* SiAl7 (P4/mmm, No. 123), Sn_Si, sublattice concentration 1/8: DFT-r2SCAN substitution energy E_sub 0.60 eV
* Si3C2Ge (Pm, No. 6), As_Ge (site 1 of 2), sublattice concentration 1/4: DFT-PBE (remark: doubtful) substitution energy E_sub -0.04 eV
* NiCoFe (I4mm, No. 107), Zn_Fe, sublattice concentration 1/9: DFT-PBE substitution energy E_sub -0.10 eV
* In2BPAs2 (I-4m2, No. 119), Ge_B, sublattice concentration 1/5: DFT-PBE substitution energy E_sub -1.60 eV
* CuSrP (P6_3/mmc, No. 194), Si_P, sublattice concentration 1/8: DFT-r2SCAN substitution energy E_sub 1.65 eV
* TaNbN2 (Imm2), Zr substituting for Ta, 1 in 9: DFT-PBE substitution energy E_sub -0.24 eV
* GeSb2Te4 (R3m), In substituting for Ge, 1 in 4: SevenNet-0 (machine-learned potential) (remark: doubtful: it includes the strain energy of another functional's geometry) substitution energy E_sub -0.45 eV
* Al5Ga2InN8 (P-42m, No. 111), Hg_Al (site 2 of 2), sublattice concentration 1/10: PET-OMat-S (machine-learned potential) substitution energy E_sub 6.74 eV